Calculated properties

Calculations on interstitial silver in iridium nitride (IrN₂) (No. 14) with r²SCAN (remark: may include the filling of a band, with the framework broken) yield a binding energy (BE) of one additional Ag atom of -11.01 eV.
With r²SCAN, we obtain for interstitial silver in YCo(CN)₆ (No. 194) a binding energy (BE) of one additional Ag atom of -2.54 eV, a volume occupied by a single inserted Ag atom of -1.0 Å3 and a net cell magnetic moment change ΔM for one added Ag atom of 1 Bohr magnetons.
With r²SCAN, we obtain for interstitial silver in Hf₃GeN (No. 63) (remark: with the framework broken) a binding energy (BE) of one additional Ag atom of -6.16 eV.
With r²SCAN, we obtain for interstitial silver in BaZn₂Si₂O₇ (No. 63) a binding energy (BE) of one additional Ag atom of -3.50 eV, a volume occupied by a single inserted Ag atom of 11.1 Å3 and a net cell magnetic moment change ΔM for one added Ag atom of 0.00 Bohr magnetons.